Computed values

MoPt [P6̄m2] by PET-OMat-S (machine-learned potential) (remark: without LO-TO splitting) => top optical phonon 211 cm⁻¹
ScMo₂Cr [P2/m], -2% isotropic strain within the (100) plane by DFT-PBEsol => longest distance from Cr to its first shell of neighbours 2.816 Å, strain normal to the (100) plane 2.482 %
ScNbCS [R3m] by DFT-r2SCAN => lattice constant a 3.347 Å, lattice constant c 17.80 Å, density 5.250 g/cm³, mean distance to the nearest neighbour 2.334 Å
Li₂NiAlO₄ [C2/m], -1.5% isotropic strain within the (001) plane by DFT-PBEsol => density of states within about 0.2 eV of the Fermi level 0.288 states/eV per atom, spin polarisation near the Fermi level 99.93 %, largest spin moment on one atom 0.736 μB, energy relative to the unstrained cell 3.607 meV/atom, mean in-plane stress, positive in tension -4.087 GPa
Hf₃CN₂ [C2/m] by DFT-r2SCAN => lattice constant a 16.72 Å, lattice constant b 3.220 Å, lattice constant c 5.581 Å, density 13.49 g/cm³, mean distance to the nearest neighbour 2.259 Å, β of the conventional cell 109.5 °
VMoCl₄ [P2/m] by r²SCAN+rVV10 (remark: doubtful: it includes the strain energy of another functional's geometry) => energy of formation -1.14 eV per atom
CuCdSn2O6 [R3] by DFT-r2SCAN (remark: doubtful: it includes the strain energy of another functional's geometry) => energy of formation -1.46 eV per atom
Cr₃As₂Sb [Pm] by DFT-PBE => net moment 1.25 μB per atom
Sr₂TiSnO₆ [I4/m] by DFT-PBE (remark: without LO-TO splitting) => top optical phonon 753 cm⁻¹
Ag₂Cu₃NiSn₂ [Pm] by PET-OMat-S (machine-learned potential) => lowest optical phonon at the zone centre (negative if imaginary) 48.20 cm⁻¹
GdCoB₄ [Pbam] by PBE+U => largest spin moment on one atom 6.870 μB
In2PAs [P-4m2], +4.5% uniaxial strain along [001], other dimensions held by DFT-PBEsol (remark: without LO-TO splitting) => top optical phonon 276 cm⁻¹